With PBEsol on r2SCAN+rVV10 geometries, we obtain for a free-standing (100) film of 8 cation layers cut from tetragonal (P42/nmc) HfO2 (indexed on a 3.6 × 3.6 × 5.2 Å cell, with 3 H2O taken up on each face per 37 Å² cell) (remark: not checked against measurements; it may have no barrier to the lower form; some molecules are loosely bound and turn easily; sensitive to the arrangement of H; only metastable) an absolute difference in E_vac between the top and bottom surfaces of 0.01 eV.

With r2SCAN+rVV10, we obtain for a free-standing (110) film of 8 cation layers cut from polar orthorhombic (Pca21) ZrO2 (polar axis c, with 1 HF taken up on each face per 37 Å² cell) (remark: not checked against measurements; sensitive to the arrangement of H) an absolute difference in E_vac between the top and bottom surfaces of 0.00 eV and an IP − IP_bare (each from the bulk valence band edge and averaged over both faces) of 1.42 eV.

With r2SCAN on r2SCAN+rVV10 geometries, we obtain for a t-Hf0.5Zr0.5O2 (001) slab in vacuum (P42/nmc, 6 cation layers) (Miller indices referred to a 3.6 × 3.6 × 5.2 Å cell, alternating Hf and Zr planes, 1 NH3 adsorbed per 26 Å² cell on each surface) (remark: not checked against measurements; the film left that phase as it relaxed, and what it became depends on the search; sensitive to the arrangement of H) an absolute difference in E_vac between the top and bottom surfaces of 0.00 eV.